Calculated properties

formula	symmetry	method	band narrowing at EF from r2SCAN to G0W0 [%]	G0W0 occupied bandwidth (r2SCAN starting point) [eV]	quasiparticle renormalization factor Z at EF from G₀W₀ on top of r²SCAN
Ba3Bi4O12	Im-3m	G₀W₀@r2SCAN	-9	13.21	0.685
orthorhombic Rb2Zn5Sb4	Cmcm	G₀W₀@r2SCAN	-16	5.94	0.754